First-principles data

La2ZnIrO6 (P21/c), (010) surface, 8.6 Å film
functional: r2SCAN
valence band maximum below the vacuum level: 4.7 eV

cubic RuPdAs (F-43m, no. 216), (110) surface plane, 8.1 Å slab
functional: PBEsol
computed electronic band gap: 0.0 eV

tetragonal Sc3Pd2Ni (P4/mmm, no. 123), neutral interstitial O atom, calculated in a cell of 24 atoms
functional: PBEsol+DMFT
largest paramagnetic-state d-shell local moment at long times: 0.062 μB
instantaneous d-shell moment (maximum over sites): 1.024 μB

rhombohedral HgIn4P4S (R3m, no. 160), (11-20) surface plane, 4.2 Å slab
functional: N12-SX
valence band maximum below the vacuum level: 5.8 eV

B2 TiCo (Pm-3m), Si substituting for Co, 1 in 16
functional: PBEsol
remark: doubtful
electronic density of states near the Fermi level (within about 0.4 eV): 1.103 states/eV per atom
spin polarization near the Fermi level: 7.30 %
total spin moment m_s of the cell: 9.867 μB
maximum local spin moment: 0.789 μB

rhombohedral ordered Cs0.25Rb0.75GdSe2 (R-3m, no. 166)
functional: r2SCAN
average volume per atom: 32 Å³ per atom

triclinic ordered CoPTe0.625Se0.375 (P1, no. 1)
functional: HSEsol
average volume per atom: 15 Å³ per atom

orthorhombic Tl2LiAgI2Cl2 (Pmm2, no. 25)
functional: vdW-DF-C09
hole effective mass (harmonic mean over directions): 0.518 m0

monoclinic Fe5Pt5Pd2 (C2/m, no. 12), (100) surface plane, 18.1 Å slab
functional: PBEsol
electronic density of states near the Fermi level (within about 0.2 eV): 0.873 states/eV per atom
spin polarization near the Fermi level: -42.72 %
maximum local spin moment: 3.128 μB

La2Cu2O5 (Pbam), Co substituting for Cu, 1 in 8
functional: PBEsol
electronic density of states near the Fermi level (within about 0.4 eV): 0.309 states/eV per atom
spin polarization near the Fermi level: -22.78 %
total spin moment m_s of the cell: 0.865 μB
maximum local spin moment: 0.742 μB

hexagonal Y4As3Te (P6_3/mmc, no. 194), Te-site Cl, substituted fraction x = 1/6
functional: HSE06
remark: doubtful: it includes the strain energy of another functional's geometry
substitution energy: 0.5 eV

tetragonal Li2MnSnSe4 (I-4, no. 82), neutral Sn vacancy, calculated in a cell of 32 atoms
functional: DD-r²SCANH
computed largest E_g near the Fermi energy: 0.893 eV
computed HOMO-LUMO gap: 0.745 eV
total spin moment m_s of the cell: 0.000 μB
maximum local spin moment: 4.319 μB
observed: undoped Li2MnSnSe4 (orthorhombic): band gap 2.03 eV